{"compound": "4H-CSi", "system": "pair made of an arsenic dopant on a silicon site and a vanadium dopant on a silicon site, on a hexagonal Si lattice site and a quasi-cubic Si lattice site, respectively, total spin moment 1 μB in the +1 charge state and 2 μB in the 0 charge state", "method": "HSE06 hybrid DFT", "remark": "such values missed their lab check", "relaxation energy in charge state +1, from the equilibrium geometry of charge state 0 [eV]": 0.38, "Huang–Rhys factor in charge state +1, starting from the geometry of charge state 0": 4.5, "ħΩ (charge +1, +1/0 configuration coordinate) [meV]": 76, "relaxation energy in charge state 0, from the equilibrium geometry of charge state +1 [eV]": 0.37, "Huang–Rhys factor in charge state 0, starting from the geometry of charge state +1": 4.6, "ħΩ (charge 0, +1/0 configuration coordinate) [meV]": 75}
{"compound": "the reaction Si2Cl6* → 2 SiCl3* on Si-terminated CoSi2(111) precovered with 1.8 PF3 per nm²", "system": "1.12 nm² cell", "method": "harmonic transition-state theory on rev-vdW-DF2", "remark": "this method missed its lab check on clean surfaces' barriers; a lower path, on which other bonds change too, may exist; only an estimate, as no saddle converged; may be too fast, as any rise to the separated fragments isn't counted", "log10 kf(200 °C) in s⁻¹": -9.4, "log10 kf(300 °C) in s⁻¹": -5.7, "log10 kf(400 °C) in s⁻¹": -3.0, "common logarithm of the reaction probability per surface collision from the gas phase at 300 °C, layer blocking not included": -17.7}
{"compound": "diffusion of B interstitials along the Σ3 (111) symmetric tilt boundary with [1-10] tilt axis in CsCl-type NiAl", "method": "DFT (PBEsol)", "remark": "not checked against measurements", "defect formation energy at the boundary minus that of the same defect in bulk NiAl [eV]": -1.42}
{"compound": "In vacancy decorated with 2 H atoms close to the a-Al2O3/bixbyite-In2O3(001) interface", "system": "distance to interface 1: 3.7 Å, bixbyite In2O3 side", "method": "r2SCAN meta-GGA", "remark": "one site in one model; not checked against measurements", "ΔE_pass (vs. molecular H2, EF at bixbyite In2O3 midgap, negative if exothermic) [eV]": -5.60}
{"compound": "amorphous In-Zn oxide (In:Zn = 1:2)", "system": "Zn atom (neighbours O at 1.95, 1.96 and 2.03 Å; H at 1.60 Å; nearest metal Zn at 2.69 Å; 1.6 Å from the defect) at interstitial H (charge -1; as H on metal; nearest metals Zn at 1.6 Å, In at 1.8 Å, Zn at 2.4 Å, Zn at 2.9 Å and Zn at 3.1 Å)", "method": "LAK on r2SCAN geometries", "remark": "such values missed their lab check; a learned potential made the glass; usually not the lowest form at this charge", "zinc-67 quadrupolar coupling C_Q [MHz]": -14.7, "electric field gradient asymmetry parameter": 0.46}
{"compound": "indium zinc oxide (amorphous, 2 In per 1 Zn)", "system": "O atom (bonded to 1 In and 3 Zn; 3.11 Å from the defect) at an O vacancy (charge +2; the missing O was bonded to 1 In and 3 Zn; nearest metals Zn at 1.9 Å, Zn at 2.3 Å, Zn at 2.4 Å, In at 2.5 Å and In at 3.3 Å)", "method": "LAK on r2SCAN geometries", "remark": "such values missed their lab check; a learned potential made the glass", "¹⁷O quadrupolar coupling constant C_Q [MHz]": 2.76}
{"compound": "a bilayer of SnSSe (S-Sn-Se from the bottom) on ZrS2 in AbC BcA stacking", "system": "sites lettered from the bottom, anions in capitals, strained to a common lattice", "method": "rev-vdW-DF2", "remark": "not checked against measurements", "potential step (top vacuum minus bottom vacuum) [mV]": 253.0, "interlayer shear mode (SM) frequency for rigid layers [cm^-1]": 13.9, "interlayer breathing mode frequency in the rigid-layer approximation [cm^-1]": 33.9}
{"compound": "oxygen vacancy near the a-HfO2/a-InGa3Zn2O8 interface", "system": "1.4 Å deep in a-InGa3Zn2O8, measured from interface 1", "method": "TASK", "remark": "one site in one model; one charge is only metastable; the glass itself may hold the carrier; includes a wider rearrangement of the stack; a lower structure may be missing; the same calculation in HSE06 missed its lab check", "trap energy ET − EV for the +2/0 transition, with respect to the a-InGa3Zn2O8 valence band [eV]": 3.59}
{"compound": "V_Ge center in the near-interface region of SiO2-on-Si0.5Ge0.5(001) with Si0.5Ge0.5 strained in plane to Si", "system": "4.9 Å from interface 2 on the Si0.5Ge0.5 side, at a site with 2 Ge and 2 Si nearest neighbours", "method": "r2SCAN meta-GGA", "remark": "one site in one model; a nearby site is lower; a lower state of another sort isn't counted; the defect moves or rebonds away from this site; not converged with the cell's size; the same calculation in HSE06 missed its lab check", "spacing of the (q/q−1) and (q+1/q) charge transition levels, U_eff = ε(q/q−1) − ε(q+1/q), at q = -1 [eV]": 0.42, "spacing of the (q/q−1) and (q+1/q) charge transition levels, U_eff = ε(q/q−1) − ε(q+1/q), at q = -2 [eV]": 0.57}
{"compound": "zeta-Nb2O5", "system": "Ni_i center", "method": "r2SCAN meta-GGA", "remark": "a lower state may be missing", "number of unpaired spins in charge state +4": 0.0, "number of unpaired spins in charge state +3": 1, "number of unpaired spins in charge state +2": 2, "number of unpaired spins in charge state +1": 1, "number of unpaired spins in charge state 0": 0.0, "local magnetic moment on the Ni atom in charge state +3, within its PAW sphere [μB]": 0.82}
{"compound": "gaseous Ta(NtBu)(NH2)2", "system": "name: diamido(tert-butylimido)tantalum", "method": "G0W0@ωB97X-D3(BJ)//ωB97X-D3(BJ)", "remark": "not checked against measurements", "ionisation energy of occupied level 1, counted from the highest, degenerate levels grouped [eV]": 6.8, "ionisation energy of occupied level 2, counted from the highest, degenerate levels grouped [eV]": 8.6, "ionisation energy of occupied level 3, counted from the highest, degenerate levels grouped [eV]": 8.8, "ionisation energy of occupied level 4, counted from the highest, degenerate levels grouped [eV]": 9.8, "ionisation energy of occupied level 5, counted from the highest, degenerate levels grouped [eV]": 10.2, "ionisation energy of occupied level 6, counted from the highest, degenerate levels grouped [eV]": 11.8}
{"compound": "In–O bond cleavage in the indium silicate cluster model [In(OH)3–OSi(OH)3]⁻ by aqueous H3PO4", "system": "3 extra explicit H2O, [etchant] = 1 M, incoming ligand coordinates to the metal first", "method": "ωB97M-V/SMD//B3LYP-D4", "remark": "this method missed its lab check; a structure keeps a stray imaginary mode; the metal has fewer neighbors than in many solids, so may react far more easily than its film; the metal may hold too few waters; ωB97M-V's barriers on metals are below measured ones; forms with a further bridge, which can be much lower, were left out", "maximum Gibbs energy rise from the reactants or any minimum to a later transition state at 25 °C [kJ/mol]": 40.7}
{"compound": "clean (10-10)-oriented AlN surface", "system": "C atom (in C4H10Ga; bonded to 2 H, C and Ga; one of 2 alike) of reacted GaEt3 (split into C4H10Ga (on Al and N) and C2H5 (on Al)), θ = 1.08 nm⁻²", "method": "HSE06 ΔSCF on r2SCAN+rVV10 geometries", "remark": "its lab check passed, but had no case like this; other products may be lower", "binding energy Eb of the carbon 1s level with respect to the vacuum level of the surface without adsorbates (calibrated to one measured line) [eV]": 289.34}
{"compound": "gallium zinc oxide (amorphous, 5 Ga per 1 Zn)", "system": "Ga atom (with a share of the trapped electrons; neighbours O at 1.92, 1.92, 2.11 and 2.27 Å; nearest metal Ga at 2.43 Å; 1.69 Å from the defect) at an O vacancy holding one H (charge -1; as H on metal; the missing O was bonded to 3 Ga and 1 Zn; nearest metals Ga at 1.6 Å, Ga at 1.7 Å, Ga at 2.3 Å, Zn at 2.6 Å and Ga at 3.4 Å)", "method": "r2SCAN meta-GGA", "remark": "a learned potential made the glass; metals trap two of the electrons", "change in s-orbital occupation in the atomic sphere relative to the same atom in the defect-free structure": 0.14}
{"compound": "perovskite BaZrO3 with 2 Nd substituting for Ba and 1 Ba vacancy per 8 formula units", "system": "most favourable arrangement found, vanishing stress tensor, Pmm2, pseudocubic setting with a ≤ b ≤ c", "method": "DFT (PBEsol)", "remark": "not checked against measurements; includes local shifts around the defects", "average Zr polar off-centering along a [Å]": 0.076, "mean Zr polar displacement along the b axis [Å]": 0.000, "average c-axis polar displacement of zirconium atoms [Å]": 0.000}
{"compound": "gaseous ZrCp(OH)3", "system": "name: (cyclopentadienyl)trihydroxozirconium", "method": "binary-encounter-Bethe (BEB) theory on G0W0 levels//ωB97X-D3(BJ)", "remark": "not checked against measurements", "electron collisional ionisation rate coefficient in a Maxwellian plasma with kT_e = 2 eV [m³/s]": 6.5e-16, "electron collisional ionisation rate coefficient in a Maxwellian plasma with kT_e = 3 eV [m³/s]": 5e-15, "electron collisional ionisation rate coefficient in a Maxwellian plasma with kT_e = 5 eV [m³/s]": 3.1e-14, "electron collisional ionisation rate coefficient in a Maxwellian plasma with kT_e = 10 eV [m³/s]": 1.6e-13}
{"compound": "Si3H8* → SiH3SiH2SiH2* + H* step on Si-terminated TaSi2(10-12) at a N(CH3)2 precoverage of 3.9 nm⁻²", "system": "lateral cell area: 1.53 nm²", "method": "r2SCAN+rVV10//rev-vdW-DF2", "remark": "the same calculation in rev-vdW-DF2 missed its lab check on clean surfaces' barriers; an adsorbed state may be short-lived; it may split as it lands; the surface itself rearranges; the layer rearranges into a higher form than its reference, and a lower one may exist", "energy barrier for the surface reaction from the adsorbed initial state [eV]": 0.27}
{"compound": "isolated Cl adatom on the bare GaAs(110) surface", "method": "transition-state theory on PBEsol with r2SCAN+rVV10's prefactor", "remark": "the same calculation in r2SCAN+rVV10 missed its lab check on barriers", "hopping rate per path in the second easiest direction at 25 °C [s⁻¹]": 7.1e-06, "hopping rate per path in the second easiest direction at 100 °C [s⁻¹]": 0.028, "hopping rate per path in the second easiest direction at 250 °C [s⁻¹]": 360, "hopping rate per path in the second easiest direction at 400 °C [s⁻¹]": 68000}
{"compound": "Si(100)-(2×1), with one NH2 and one H on each dimer, and every NH2 on the same side of the row", "system": "band of the symmetric Mo-O stretch of O bonded to Mo (one mode per cell) at the reacting site after the step N-H* + MoO2Cl2 → N-MoO2Cl* + HCl, 1.2 nm² cell", "method": "r2SCAN+rVV10", "remark": "not checked against measurements; the product may have lower forms", "surface-normal component of the infrared intensity per cell [km/mol]": 0.7}
{"compound": "Ir(CH2CHCH2)3* dissociation to Ir(CH2CHCH2)2(CH2CCH2)* + H* on NH/Ir(111) with 3.7 NH species/nm²", "system": "lateral cell area: 1.61 nm²", "method": "harmonic transition-state theory on rev-vdW-DF2", "remark": "this method missed its lab check on clean surfaces' barriers; the layer rearranges into a lower form than its reference; counts from the reactant's rearranged layer; the top may be too high, as its layer is in a higher form than the reactant's; the search may have missed a lower arrangement of the layer; the barrier may be too low, as DFT didn't follow the whole path; may be too fast, as any rise to the separated fragments isn't counted", "log10 kf(200 °C) in s⁻¹": 9.6, "log10 kf(300 °C) in s⁻¹": 10.0, "log10 kf(400 °C) in s⁻¹": 10.4}
{"compound": "Al", "space_group": "Fm-3m", "system": "Ar trapped at a vacancy, Ar next to 12 Al, including the vacancy's formation, Ar taken from Ar gas", "method": "RPBE on rescaled r2SCAN geometries", "remark": "not checked against measurements", "E_sol (no ZPE) [eV]": 5.17, "energy of solution corrected for zero-point vibrations using r2SCAN frequencies [eV]": 5.20}
{"compound": "monoclinic HfO2", "space_group": "P21/c", "system": "Si on Hf's site next to Ti on Hf's site, in its lowest form at each charge", "method": "r2SCAN meta-GGA", "remark": "the supercell may bias an open shell's anisotropy; not checked against measurements", "lowest eigenvalue of the elastic dipole tensor in charge state -1, with the Fermi level at the VBM (positive for lattice expansion) [eV]": -9.5, "intermediate principal component of the defect elastic dipole in charge state -1, Fermi energy at the valence-band maximum, positive for a defect that expands the host [eV]": -1.6, "largest principal value of the elastic dipole tensor in charge state -1 with the Fermi level at the VBM (positive for lattice expansion) [eV]": 5.8}
{"compound": "unfunctionalized MgO(100)", "system": "ordered monolayer of the thiol C12H26S (R-SH → RS* + H*, R = dodecyl, H* on a surface anion), packing density 3.25 molecules/nm², 2 per supercell", "method": "rev-vdW-DF2", "remark": "not checked against measurements; protons moved, so the layer isn't quite the equation's product", "energy change per molecule on reaction of the gas with the uncoated surface (negative if energy is released) [eV]": -1.47, "area-normalized reaction energy with respect to the uncoated substrate and the vapor (negative values favorable) [eV/nm²]": -4.8}
{"compound": "Hf2=O• dangling bond near the a-HfO2/1L MoS2 interface", "system": "1.2 Å deep in a-HfO2, measured from interface 1", "method": "HSE06+D3(BJ)", "remark": "one site in one model; a metastable level; this method missed its lab check", "defect level (+1/0) above the valence band edge of monolayer MoS2 [eV]": 0.52, "(+1/0) transition level below the conduction band minimum of monolayer MoS2 [eV]": 1.60, "trap energy ET − EV for the +1/0 transition, with respect to the a-HfO2 valence band [eV]": 1.34, "trap depth below the conduction band of amorphous HfO2, +1/0 transition [eV]": 4.21}